Simulation summary

Within the static χ⁽²⁾, static, by perturbation theory, CsYP2O7 in P21/c is found to have a static second-harmonic d coefficient for like polarizations in the most favorable direction of 0.00 pm/V and a static Kurtz–Perry coefficient d$_{KP}$ of 0.00 pm/V.
Within the static χ⁽²⁾, static, by perturbation theory, rubidium tetrathiotungstate (Rb$_{2}$WS$_{4}$) in Pnma is found to have a static second-harmonic d coefficient for like polarizations in the most favorable direction of 0.00 pm/V and a static Kurtz–Perry coefficient d$_{KP}$ of 0.00 pm/V.
Within the static χ⁽²⁾, static, by perturbation theory, strontium zinc niobate (Sr$_{3}$ZnNb$_{2}$O$_{9}$) in P$\bar{3}$m1 is found to have a static second-harmonic d coefficient for like polarizations in the most favorable direction of 0.00 pm/V and a static Kurtz–Perry coefficient d$_{KP}$ of 0.00 pm/V.
Within r2SCAN, static, by perturbation theory, BaGaH$_{5}$ in Pmn2$_{1}$ is found to have a static second-harmonic d coefficient for like polarizations in the most favorable direction of 1.64 pm/V and a static Kurtz–Perry coefficient d$_{KP}$ of 0.96 pm/V.
Within r2SCAN, static, by perturbation theory, KAlTiO$_{4}$ in P6$_{3}$ is found to have a static second-harmonic d coefficient for like polarizations in the most favorable direction of 4.42 pm/V and a static Kurtz–Perry coefficient d$_{KP}$ of 2.28 pm/V.
sodium bismuth titanate (NaBiTi$_{2}$O$_{6}$) in Pmc2$_{1}$ was studied in r2SCAN, static, by perturbation theory, where its static second-harmonic d coefficient for like polarizations in the most favorable direction equals 26.74 pm/V and its static Kurtz–Perry coefficient d$_{KP}$ equals 13.44 pm/V.
strontium zinc tantalate (Sr$_{3}$ZnTa$_{2}$O$_{9}$) in P$\bar{3}$m1 was studied in the static χ⁽²⁾, static, by perturbation theory, where its static second-harmonic d coefficient for like polarizations in the most favorable direction equals 0.00 pm/V and its static Kurtz–Perry coefficient d$_{KP}$ equals 0.00 pm/V.
Within r2SCAN, static, by perturbation theory, Sn$_{3}$(PO$_{4}$)F$_{3}$ in R3 is found to have a static second-harmonic d coefficient for like polarizations in the most favorable direction of 1.46 pm/V and a static Kurtz–Perry coefficient d$_{KP}$ of 1.00 pm/V.